DFT-r2SCAN gives the 121Sb nuclear gamma resonance (NGR) spectrum of orthorhombic Sc₄SnSbO in Cmcm an isomer shift against InSb (Sb) of 1.98 mm/s, a quadrupole coupling (Sb) of 0.43 mm/s, a field gradient Vzz (Sb) of -0.99 ×10²¹ V/m² and a field gradient's asymmetry (Sb) of 0.20.